formula	space group	method	density of states N(E) averaged over approximately EF ± 0.2 eV [states/eV per atom]	mean Fermi speed [10⁵ m/s]
B2 MgAu	Pm3̄m	revPBE+D3(BJ)	0.273	13.44